First-principles data

Task: estimate the WC result for RbNa5S6 (Amm2, No. 38).
Answer: cell volume per atom 24.5 Å3/atom

Task: estimate the LDA (VWN) result for TaNb2N3 (Immm, No. 71) (under 2 GPa pressure).
Answer: DOS within ~0.2 eV of EF 0.460 states/eV per atom